Task: estimate the DFT (r2SCAN) result for an O atom (bonded to 3 In and 1 Ga; 2.95 Å from the defect) at an O vacancy (charge 0; the missing O was bonded to 1 In and 3 Ga; nearest metals Ga at 1.8 Å, Ga at 2.3 Å, Ga at 2.3 Å, In at 2.4 Å and Ga at 3.6 Å) in amorphous InGaZnO4 (remark: such values missed their lab check; a learned potential made the glass; it may ionize in a larger cell; the sign means little, as η is near 1).
Answer: quadrupole coupling C_Q of ¹⁷O 2.66 MHz and field-gradient asymmetry η 0.99